Computed values

LAK run on WMo3N4 (P-6m2), O_N center (next to 3 Mo and 3 W), doped with 25% oxygen finished: density of states within about 0.4 eV of the Fermi level = 0.424 states/eV per atom
r²SCAN run on Ta3W3N4 (P4mm), O_N center (site 4 of 4), doped with 25% oxygen finished: density of states within about 0.4 eV of the Fermi level = 0.317 states/eV per atom